First-principles data

Compound  Symmetry  System  Theory  Result
La3CoSn  Pm-3m  (111) plane strained biaxially by -0.8%  DFT-PBEsol  density of states within about 0.2 eV of the Fermi level 0.761 states/eV per atom; energy relative to the unstrained cell 1.302 meV/atom; mean in-plane stress, positive in tension -0.916 GPa
Fe5Ga  Cmmm  (001) plane strained biaxially by +0.8%  hybrid DFT (HSE06)  density of states within about 0.2 eV of the Fermi level 0.282 states/eV per atom; spin polarisation near the Fermi level -25.64 %; largest spin moment on one atom 3.081 μB; energy relative to the unstrained cell 0.826 meV/atom; mean in-plane stress, positive in tension 1.282 GPa
Ca2ZnAl3  R-3m  -  DFT (r2SCAN)  density of states within about 0.2 eV of the Fermi level 0.499 states/eV per atom; Drude plasma energy (mean over directions) 6.029 eV; Drude plasma energy (in the basal plane) 6.225 eV; Drude plasma energy (along c) 5.616 eV; resistivity times mean free path, ρλ (mean over directions) 10.95 10⁻¹⁶ Ω m²; resistivity times mean free path, ρλ (in the basal plane) 10.26 10⁻¹⁶ Ω m²
Nb2WMo2  I4/mmm  -  OFR2  density of states within about 0.2 eV of the Fermi level 0.542 states/eV per atom
CuAgHgSnSe2Te2  C2  +1.6% (010) biaxial strain, out-of-plane dimension fixed  r2SCAN+D3(BJ)+SOC  density of states within about 0.2 eV of the Fermi level 0.069 states/eV per atom
Ta2V2WMo  P4mm  on the lattice of Ta2V2WCr  PBEsol+SOC  density of states within about 0.2 eV of the Fermi level 0.984 states/eV per atom
RuNi2Cu  P-6m2  +1% biaxial strain in the (11-20) plane  DFT-PBEsol  density of states within about 0.2 eV of the Fermi level 1.094 states/eV per atom; mean Fermi velocity 3.153 10⁵ m/s; energy relative to the unstrained cell 2.964 meV/atom; mean in-plane stress, positive in tension 3.980 GPa
Nb  -  +2% (001) biaxial strain, out-of-plane dimension fixed  MS2  density of states within about 0.2 eV of the Fermi level 1.633 states/eV per atom; mean Fermi velocity 5.198 10⁵ m/s